DFT results

Sc2GeSe(10-14) slab [R-3m], slab: large by r2SCAN -> adsorption energy of O by r2SCAN -0.87 eV
Fe5TiSi2 [P4/mmm] by r2SCAN -> shear modulus 147 GPa, Young's modulus 369 GPa
Na2SiS3 [Cmc21] by r2SCAN -> bulk modulus 32 GPa
LiC6H4O3N·H2O [P21/c] by r2SCAN+D4 -> formation energy -0.57 eV/atom
BiZn7O3F13 [P-1] by r2SCAN+rVV10 -> shear modulus 38 GPa, Young's modulus 103 GPa
GaCsSe2 [C2/c] by r2SCAN -> volume 35.0 Å³/atom
Lu3Pd [Pnma], (010) surface by r2SCAN+rVV10 -> surface energy 1.42 J/m2
Mg32TeSe25S6 [P-6m2], (11-20) surface by r2SCAN -> surface energy 0.86 J/m2